Simulation summary

RPA@r2SCAN gives hexagonal Mn3Fe (P6_3/mmc) (remark: doubtful: it includes the strain energy of another functional's geometry) a formation energy of 0.06 eV atom⁻¹.
r2SCAN+SOC predicts that tetragonal Sc3HfCd4 (P4/mmm) has a theoretical bandgap energy of 0.00 eV.
LDA predicts that beta-PbO (Pbcm) (at 2 GPa) has a theoretical bandgap energy of 1.82 eV. As measured, PbO (orthorhombic, Pbcm) at ambient pressure has a band gap of 2.7 eV (indirect).
BLYP predicts that cubic Hf7AlN2 (Fm-3m) (using the Ti7AlN2 cell parameters) has a theoretical bandgap energy of 0.00 eV.
PBEsol gives rhombohedral GdCuSTe (R-3m) (uniaxial strain ∥ [0001]: -0.5%) a net magnetization of 1.75 μB/atom.
LDA gives orthorhombic AuLi2 (Pnma) (remark: doubtful: it includes the strain energy of another functional's geometry) a relative energy E_rel (reference: Immm structure) of 13.89 meV/atom.
r2SCAN+SOC gives CsRbCu2F6 (I422) (at 4 GPa) a theoretical bandgap energy of 0.00 eV.
PBEsol+DMFT gives orthorhombic FeCoNi3 (Imm2) a highest long-lived on-site d-electron moment in the paramagnetic (PM) phase of 2.219 Bohr magnetons and a largest instantaneous d-shell moment m_inst of 2.579 Bohr magnetons.
PBEsol predicts that monoclinic Ag3BiSe4 (Pc) has a formation energy of -0.01 eV atom⁻¹.
r2SCAN+SOC predicts that Hf3ZrBi2P2 (P3m1) has a formation energy of -0.96 eV atom⁻¹.
PBEsol predicts that trigonal Gd2CN2O2 (P-3m1) (-0.75% (0001) biaxial strain) has a maximum site-projected spin moment of 6.844 Bohr magnetons, an energy difference ΔE with respect to the unstrained lattice of 1.035 meV/atom and a direction-averaged in-plane stress σ_ip (positive for tension) of -1.572 GPa.
PBEsol predicts that BaMn2F6 (P-31m) has a K_0 of 60 GPa.
LDA predicts that body-centered cubic V (-1% (111) biaxial strain) has a N(E) within ~0.2 eV of E_F of 1.804 states/eV per atom, a ⟨v_F⟩ of 3.935 10⁵ m/s, an energy difference ΔE with respect to the unstrained lattice of 0.377 meV/atom and a direction-averaged in-plane stress σ_ip (positive for tension) of -0.739 GPa.
MACE-MPA-0 (machine-learned potential) gives CsMnVF6 (P312) an elastic stiffness coefficient c44 of 2.54 GPa, a polycrystalline Poisson's ratio ν (Hill average) of 0.315, a longitudinal wave speed c_L in a polycrystal of 2.922 km/s, a S-wave velocity of the polycrystalline material of 1.518 km/s and an elastic-constant Debye temperature T_D of 182.9 K.
PBEsol predicts that RbCrI3 (C2/m) has a maximum site-projected spin moment of 3.405 Bohr magnetons.
AM05+SOC predicts that rhombohedral Fe3Si2 (R-3m) has a N(E) within ~0.2 eV of E_F of 0.763 states/eV per atom, a maximum site-projected spin moment of 1.565 Bohr magnetons and a magnitude of the largest atomic orbital magnetic moment of 0.048 Bohr magnetons.